Computed values

compound, space group, system, theory, remark, result
Mg₄KSb₃, "P4/mmm, #123", "neutral vacant antimony site (VSb) (8-fold site), simulation box of 32 atoms", DFT (r2SCAN), "doubtful: the moment doesn't fit the electron count, so bands are partly filled on this k-mesh", total spin magnetic moment of the cell 0.500 μB; largest single-site spin moment (m_max) 0.020 μB
scheelite-type BaWO4, I41/a, "Gd substituting for Ba, 1 in 4", DFT (r2SCAN), -, total spin magnetic moment of the cell 6 μB; largest single-site spin moment (m_max) 6.903 μB
GaZnScO₄, "Imma, #74", "substitutional cadmium on the gallium site (CdGa), 1 out of 4", DFT-PBEsol, doubtful, total spin magnetic moment of the cell 0.459 μB; largest single-site spin moment (m_max) 0.071 μB
YK₂SbTe₄, "P2/m, #10", "neutral vacant yttrium site (VY), simulation box of 32 atoms", DFT-PBEsol, "doubtful: the moment doesn't fit the electron count, so bands are partly filled on this k-mesh", total spin magnetic moment of the cell 2.308 μB; largest single-site spin moment (m_max) 0.170 μB
Zn₂SiO₄-I, -, "substitutional antimony on the zinc site (SbZn) (site 2 of 2), 1 out of 12", r2SCAN+rVV10, -, total spin magnetic moment of the cell 1 μB
Li3NpO4, Fmmm, "Mg substituting for Li (site 1 of 3), 1 in 12", LDA+U, -, total spin magnetic moment of the cell 9 μB; largest single-site spin moment (m_max) 2.428 μB
orthorhombic CaTiO3, Pnma, "Bi substituting for Ti, 1 in 8", DFT (LDA), doubtful, total spin magnetic moment of the cell 0.005 μB; largest single-site spin moment (m_max) 0.000 μB
Ba2LaRuO6, P-1, "Mg substituting for La, 1 in 4", DFT-PBEsol, not the ground state; doubtful, total spin magnetic moment of the cell 11 μB